Q: What does PW91 give for the Ir-Al compound IrAl3 (Pm-3m)?
A: The density of electronic states g(E) within roughly 0.4 eV on either side of the Fermi level is 0.285 states/eV per atom.